Calculated properties

1. rubidium rhodium bromide Rb3Rh2Br9 (space group No. 194): r2SCAN+rVV10 E above hull 0.0 meV/atom, cohesive energy 3.17 eV/atom, crystal density 4.67 g/cm3
2. AlAsO3 (space group No. 148), electrons in the conduction band: r2SCAN + SOC thermoelectric power (TEP) at 600 K with doping of 1e+18 per cubic centimetre -753 uV/K, thermoelectric power (TEP) at 600 K with doping of 1e+19 per cubic centimetre -555 uV/K, thermoelectric power (TEP) at 600 K with doping of 1e+20 per cubic centimetre -357 uV/K, thermoelectric power (TEP) at 600 K with doping of 1e+21 per cubic centimetre -160 uV/K